Computed values

When AgCu2I4 (space group P-42m) (+2.4% biaxial strain in the (001) plane, other dimensions held) is calculated with hybrid DFT (HSE06), the elastic strain energy is 4.671 meV per atom and the average in-plane stress (tensile positive) is 0.929 GPa.